DFT results

At the DFT-HSE06 level, BeGa23Nb5O48P (No. 1) shows a calculated band gap Eg of 1.9 eV.
According to r²SCAN+rVV10, Bi2O2S (No. 139) has an E_form of -1.1 eV/atom.
According to DFT-r2SCAN, CuGe19N40SnZn19 (No. 1) (remark: the magnetic order is undecided) has a max. atomic moment of 0.55 μ_B, a saturation magnetization of 0.01 T and an energy of the lowest non-ferromagnetic order relative to the ferromagnetic state of 0.0 meV per magnetic atom.
At the DFT-r2SCAN level, Y2Zn3 (No. 63) shows a rigidity modulus of 38 GPa and an elastic modulus (E) of 97 GPa.
According to DFT-r2SCAN, Ni2Ge (P21/m) has a bulk modulus B0 of 163 GPa.
According to DFT-r2SCAN, Cu4F5LiMg5O20S5 (No. 2) has a rigidity modulus of 32 GPa and an elastic modulus (E) of 81 GPa.
At the DFT-r2SCAN level, GaSbTe (No. 62) shows an E_form of -0.3 eV/atom.
According to r²SCAN+rVV10, BeIn2S4 (No. 82) has an E_form of -0.9 eV/atom.
According to derived from HSE06, and from the study of self-trapping (r²SCAN+rVV10, with the carrier's self-interaction removed), Ca3O13Sr2V3 (No. 1) has a calculated bandgap minus the depth of the self-trapped hole (STH) level of 1.56 eV.
According to DFT-HSE06, HgZn4Te5 (R3m) has a calculated band gap Eg of 1.4 eV.
At the DFT-HSE06 level, CuO2Tm (No. 166) (remark: 4f levels left out) shows a calculated direct gap Eg^dir of 4.05 eV and a calculated band-gap energy (incl. SOC) of 3.94 eV.
According to DFT-r2SCAN, Sn2(AsO4)(PO4)(OH)2·2H2O (P-1) has a bulk modulus B0 of 52 GPa.
At the r²SCAN+U level, CrNiO4 (No. 63) shows a magnetic moment of 0.0 μB per atom.
At the HSEsol level, Y2MgGeO6 (P21/c) shows a magnetic moment of 0.0 μB per atom.
According to DFT-r2SCAN, PdGaGe (F-43m) has a D_calc of 7.83 g/cm3, a cohesive energy of 3.92 eV/atom and a DOS at EF of 0.299 per eV per atom.
At the r²SCAN+rVV10 level, As2Ga2Se5Yb6 (No. 166) shows a D_calc of 8.11 g/cm3, a formation energy with respect to competing phases of 38 meV/atom, a cohesive energy of 4.39 eV/atom and a DOS at EF of 0.34 per eV per atom.
At the G0W0 with spin-orbit coupling level, Zn4GaAlAs2Se4 (Pm) shows a calculated band gap Eg of 2.2 eV.
At the HSE06+D3 level, BiF6Li (No. 148) shows an E_form of -2.2 eV/atom.
At the RPA on RPBE's orbitals, for r²SCAN's lowest face level, AlBe4Ir (No. 216) shows a surface energy γ (RPA) of 2.83 J m-2.
According to DFT-PBEsol, the (211) face of AlAu2Hf (No. 225) has a specific surface energy of 1.5 J m-2.
At the DFT-r2SCAN level, O8Rb3W2 (No. 2) shows an area-weighted mean surface energy from the Wulff construction of 0.24 J m-2, an area fraction of the dominant facet family in the Wulff shape of 36 %, a flatness of the minimum-surface-energy crystal shape of 1.48, an elongation of the equilibrium crystal shape of 1.2, a sphericity of the Wulff shape of 0.81 and a formation energy E_f of 5 nm NPs of -2.183 eV/atom.
At the DFT-r2SCAN level, the (0001) face of Al7Ni8Sn2 (No. 164) (non-spin-polarized) shows a specific surface energy of 0.3 J m-2.
At the DFT-r2SCAN level, Sc2SiTe (No. 166) shows a D_calc of 4.40 g/cm3, a formation energy with respect to competing phases of 45 meV/atom, a cohesive energy of 4.82 eV/atom and a DOS at EF of 0.15 per eV per atom.
At the DFT-r2SCAN level, C3Cr4N (No. 160) shows an E_form of -0.1 eV/atom.
At the DFT-r2SCAN level, Cl2O7Sm2Ta2 (No. 12) (remark: 4f levels left out) shows a calculated band gap Eg of 3.7 eV.
According to DFT-r2SCAN, Al2CoCu (No. 67) has an E_form of -0.4 eV/atom.
According to DFT-r2SCAN, Sc3ReC4 (Immm) has a bulk modulus B0 of 203 GPa.
At the DFT-r2SCAN level, B2 GaRu (No. 221) shows a D_calc of 10.52 g/cm3, a cohesive energy of 4.89 eV/atom and a DOS at EF of 0.877 per eV per atom.
According to DFT-PBEsol, Ni2RhSi6 (No. 71) has a volume per atom of 14 Å^3/atom.
According to an independent-particle absorption spectrum (r²SCAN+rVV10, shifted to HSE06's gap), RbS3Sb (No. 4) (gap: HSE06, wavelength: 589, thickness: 500) has a calculated absorption onset relative to the band gap of 0.19 eV, a n(589 nm) of 2.56 and a double refraction for 589 nm light of 0.319.
According to DFT-r2SCAN, the (112) surface of ScCoPt5Sn (P4/mmm) has an Ead (intact H2O, r2SCAN) of -1.04 eV.
At the DFT-r2SCAN level, B14Li2NaTi6 (No. 166) shows a D_calc of 3.48 g/cm3, a formation energy with respect to competing phases of 13 meV/atom, a cohesive energy of 6.08 eV/atom and a DOS at EF of 0.10 per eV per atom.